Simulation summary

With r²SCAN, we obtain for Gd4Au2O9 [Pbcn] a formation energy of -2.61 eV/atom.